* formation of CH3CH2O* and H* from CH3CH2OH* on the Mo(110) slab with EtCp preadsorbed at a surface density of 2.3 nm⁻², surface cell area 1.75 nm²: harmonic transition-state theory on rev-vdW-DF2 (remark: this method missed its lab check on clean surfaces' barriers) log10(kf/s⁻¹) at 200 °C 11.5, log10(kf/s⁻¹) at 300 °C 11.5, log10(kf/s⁻¹) at 400 °C 11.6, log10 of the reverse rate constant in s⁻¹ at 300 °C, per site at unit coverages -3.1